Simulation summary

1. monoclinic Mg2GeZnO4 in #10: DFT-PBE (remark: doubtful: the cell and its end members may not have kept one structure) energy of mixing from Mg3ZnO4 and Ge3ZnO4 in the Cmmm structure 59.12 meV/atom